With r²SCAN, we obtain for CaMn2As2 (P-3m1) (remark: not the ground state) a lowest optical phonon at the zone centre (negative if imaginary) of 92.96 cm⁻¹.

With rSCAN, we obtain for YInSTe (R3m) a computed smallest direct gap of 2.089 eV.

With r²SCAN, we obtain for zinc-blende GaSb (F-43m, No. 216) ((001) in-plane biaxial strain of +2%, no out-of-plane cell relaxation) an energy relative to the unstrained cell of 8.468 meV/atom and a mean in-plane stress, positive in tension of 2.240 GPa.

Calculations on Cu3CoNiTa (R3m, No. 160) with EAM (force field) yield a volume of 12.5 Å³/atom.

Calculations on Ga3BP4 (R3m, No. 160) with GFN1-xTB (tight binding) (remark: without LO-TO splitting) yield a top optical phonon of 645 cm-1.

With r²SCAN, we obtain for NbHfLaO6 (P-31c, No. 163) (-0.5% biaxial strain parallel to (0001)) a lowest optical phonon at the zone centre (negative if imaginary) of 66.07 cm⁻¹, a mean electronic relative permittivity of 4.304, a long-wavelength refractive index (mean over directions) of 2.075 and a birefringence (extraordinary less ordinary index) of -0.171.

Calculations on TiMg2 (P6/mmm) with MACE-MPA-0 (machine-learned potential) (remark: without LO-TO splitting) yield a top optical phonon of 275 cm-1.

With PET-OMat-S (machine-learned potential), we obtain for ordered PtGe0.5Si0.5 (Pmn21, No. 31) a volume of 16.1 Å³/atom.